Calculated properties

Q: What does r²SCAN ΔSCF on r²SCAN+rVV10 geometries give for a surface Rh atom (bonded to 9 Rh, and to Ta of the adsorbate; 0.2 Å above the adsorbate-free surface's top heavy atom) beside reacted Ta(NMe2)5 (split into C8H24N4Ta (on Rh) and C2H6N (on Rh)) on bare Rh(111) (coverage 1.01 per nm²) (remark: its lab check passed, but had no case like this; other products may be lower)?
A: The Rh 3d5/2 core-level binding energy (CLBE, Fermi-level reference, aligned to one measured peak) is 307.15 eV, the ΔEB(Rh 3d5/2) relative to the substrate line is -0.07 eV, the initial-state contribution to the substrate-referenced rhodium 3d5/2 binding-energy shift is -0.37 eV and the relaxation contribution to the Rh 3d5/2 chemical shift with respect to the substrate peak is 0.30 eV.